Computed values

Task: estimate the GGA-PBE result for ordered W0.5Mo0.5O3 (P4cc, #103) (+1% equibiaxial strain in (001), other strain components zero) (remark: doubtful: the result may have an error that comes from the set-up or the analysis).
Answer: electron effective mass 0.23 electron masses

Q: What does GGA-PBE give for Na4K4SiGe3As8 (C2, #5) ((001) plane strained biaxially by -1.2%) (remark: doubtful)?
A: The electron effective mass is 1.00 electron masses.

Q: What does GGA-PBEsol give for Sr2HfPbO6 (Pmm2)?
A: The electron effective mass is 0.26 electron masses.

Task: estimate the WC result for Al2Ga2SbPAs2 (Aem2, #39).
Answer: electron effective mass 0.14 electron masses